AlSnAsO4 in #26 was studied in r²SCAN+rVV10, where its magnetic moment equals 0.0 μB per atom.
Cu2TiO4 in #74 was studied in r²SCAN+U, where its magnetic moment equals 0.3 μB per atom.